Calculated properties

| Compound | Space group | Theory | net spin moment [Bohr magnetons per atom] |
|---|---|---|---|
| F₆Fe₂Mg | P1̄ | r²SCAN+U | 0.44 |